Simulation summary

formula; space group; system; functional; remark; result
Ir2MgAl; P4/mmm; -; PBEsol+SOC; -; density of states within about 0.2 eV of the Fermi level 0.407 states/eV per atom
IrAgSn4; P4/mmm; -; HSE06; -; density of states within about 0.2 eV of the Fermi level 0.390 states/eV per atom
Sc2SeTe; R3m; -; PBEsol; -; "density of states within about 0.2 eV of the Fermi level 0.674 states/eV per atom; mean Fermi velocity 2.911 10⁵ m/s; shear modulus (Hill average) 44.07 GPa; Young's modulus (Hill average) 111.4 GPa; elastic constant C11 123.9 GPa; elastic constant C12 39.86 GPa"
eta-AuSn4; Ccce, orthorhombic; +0.8% strain applied along the [001] axis; r2SCAN+SOC; -; "density of states within about 0.2 eV of the Fermi level 0.413 states/eV per atom; energy relative to the unstrained cell 0.372 meV/atom; uniaxial stress, positive in tension 0.589 GPa"
In4Sn; C2/m; +1.5% biaxial strain in the (001) plane; HSE06; -; "density of states within about 0.2 eV of the Fermi level 0.421 states/eV per atom; mean in-plane stress, positive in tension 1.175 GPa"
TiSe; P63/mmc, hexagonal; -; HSE06; -; "density of states within about 0.2 eV of the Fermi level 0.355 states/eV per atom; mean Fermi velocity 2.999 10⁵ m/s"
Ga3AlN3As; P3m1; +2.4% shear strain between [1-100] and [11-20]; PBEsol; -; "density of states within about 0.2 eV of the Fermi level 0.139 states/eV per atom; energy relative to the unstrained cell 2.081 meV/atom; shear stress 1.965 GPa"
Pd2AgSn; P4/mmm, tetragonal; in the Au2AgSn lattice; r2SCAN; -; density of states within about 0.2 eV of the Fermi level 0.378 states/eV per atom
Co2N; Pnnm, orthorhombic; (001) plane strained biaxially by +0.8%; r2SCAN; -; "density of states within about 0.2 eV of the Fermi level 0.797 states/eV per atom; energy relative to the unstrained cell 1.451 meV/atom; mean in-plane stress, positive in tension 3.276 GPa"
BaLu2O3; P-3m1, trigonal; -; r2SCAN; -; "density of states within about 0.2 eV of the Fermi level 0.302 states/eV per atom; shear modulus (Hill average) 63.58 GPa; Young's modulus (Hill average) 150.6 GPa; elastic constant C11 167.1 GPa; elastic constant C12 33.86 GPa; elastic constant C13 41.63 GPa"
Ti5Nb; P-62m, hexagonal; -; optB88-vdW; -; density of states within about 0.2 eV of the Fermi level 1.588 states/eV per atom
Sc4Au3Al; R-3m, rhombohedral; pressure: 3 GPa; r2SCAN; -; density of states within about 0.2 eV of the Fermi level 0.617 states/eV per atom
Pt3Au2; R-3m, rhombohedral; [11-20]–[0001] shear strain: +4.5%; HSE06; -; "density of states within about 0.2 eV of the Fermi level 0.697 states/eV per atom; energy relative to the unstrained cell 2.540 meV/atom; shear stress 1.152 GPa"
AgAuSn; I4mm; -; optB88-vdW; doubtful: the k-mesh, or the interpolation on it, may be too coarse; "density of states within about 0.2 eV of the Fermi level 0.302 states/eV per atom; mean Fermi velocity 9.593 10⁵ m/s"
LaNiAl; C2/m, monoclinic; -; LDA; -; density of states within about 0.2 eV of the Fermi level 0.523 states/eV per atom
Ca2RhAl3; R-3m, rhombohedral; -; r2SCAN; -; "density of states within about 0.2 eV of the Fermi level 0.463 states/eV per atom; Drude plasma energy (mean over directions) 4.484 eV; Drude plasma energy (in the basal plane) 4.458 eV; Drude plasma energy (along c) 4.537 eV; resistivity times mean free path, ρλ (mean over directions) 15.38 10⁻¹⁶ Ω m²; resistivity times mean free path, ρλ (in the basal plane) 15.10 10⁻¹⁶ Ω m²"
TiMo7; Cmmm, orthorhombic; -; PBEsol; -; "density of states within about 0.2 eV of the Fermi level 0.505 states/eV per atom; shear modulus (Hill average) 116.9 GPa; Young's modulus (Hill average) 305.0 GPa; Poisson's ratio (Hill average) 0.304; longitudinal speed of sound in a polycrystal 6.520 km/s; transverse speed of sound in a polycrystal 3.457 km/s"
CdZnGaAl2; I4mm; -; PBEsol; -; "density of states within about 0.2 eV of the Fermi level 0.240 states/eV per atom; Drude plasma energy (mean over directions) 7.210 eV; Drude plasma energy (in the basal plane) 8.134 eV; Drude plasma energy (along c) 4.863 eV; resistivity times mean free path, ρλ (mean over directions) 12.02 10⁻¹⁶ Ω m²; resistivity times mean free path, ρλ (in the basal plane) 9.462 10⁻¹⁶ Ω m²"
Mg3ZnCd; Imm2, orthorhombic; pressure: 0.5 GPa; r2SCAN; -; density of states within about 0.2 eV of the Fermi level 0.278 states/eV per atom
Ge3C; P-3m1; -; r2SCAN; -; density of states within about 0.2 eV of the Fermi level 0.092 states/eV per atom
YMn2Cu; R3m; -; PBEsol; doubtful: the run may have ended in a false, metastable or unconverged electronic or spin state; density of states within about 0.2 eV of the Fermi level 0.503 states/eV per atom
FeRh3Al2; P4/mmm, tetragonal; +3% strain along [100], no Poisson relaxation; PBEsol+SOC; -; "density of states within about 0.2 eV of the Fermi level 0.571 states/eV per atom; largest spin moment on one atom 3.167 μB; largest orbital moment on one atom, in size 0.068 μB"
Ni3In; Pm-3m; -; r2SCAN-L; -; "density of states within about 0.2 eV of the Fermi level 0.818 states/eV per atom; mean Fermi velocity 2.690 10⁵ m/s; spin polarisation near the Fermi level -62.50 %; largest spin moment on one atom 0.294 μB"
CrB-type YSi; Cmcm; -; PBEsol; -; "density of states within about 0.2 eV of the Fermi level 0.532 states/eV per atom; mean Fermi velocity 4.328 10⁵ m/s"
V4LiCuC2; P-6m2, hexagonal; in the V4AuCuC2 lattice; r2SCAN; doubtful: the average over energy may be far from the value at the Fermi level itself, and can even change the other way; density of states within about 0.2 eV of the Fermi level 0.763 states/eV per atom
FeSi; Pm-3m; -; GW (G₀W₀@PBEsol); -; density of states within about 0.2 eV of the Fermi level 0.085 states/eV per atom
CrB-type TaB; -; +0.75% strain applied along the [001] axis; PBEsol+SOC; -; "density of states within about 0.2 eV of the Fermi level 0.203 states/eV per atom; mean Fermi velocity 5.999 10⁵ m/s"
LiRh2Al; Fm-3m, cubic; -; optB86b-vdW; -; "density of states within about 0.2 eV of the Fermi level 0.685 states/eV per atom; mean Fermi velocity 5.537 10⁵ m/s"
ZrTaTi2Si4; Pm, monoclinic; -; r2SCAN; -; density of states within about 0.2 eV of the Fermi level 0.436 states/eV per atom
RuIr2; I4/mmm, tetragonal; -; PBEsol; -; "density of states within about 0.2 eV of the Fermi level 0.824 states/eV per atom; mean Fermi velocity 6.552 10⁵ m/s; Drude plasma energy (mean over directions) 9.191 eV; Drude plasma energy (in the basal plane) 9.630 eV; Drude plasma energy (along c) 8.244 eV; resistivity times mean free path, ρλ (mean over directions) 4.561 10⁻¹⁶ Ω m²"
La2PdSi; Amm2, orthorhombic; -; HISS+SOC; -; "density of states within about 0.2 eV of the Fermi level 0.235 states/eV per atom; mean Fermi velocity 2.728 10⁵ m/s"
NiTeSe; P3m1; on the lattice of PdTeSe; r2SCAN+SOC; -; "density of states within about 0.2 eV of the Fermi level 0.496 states/eV per atom; mean Fermi velocity 4.466 10⁵ m/s"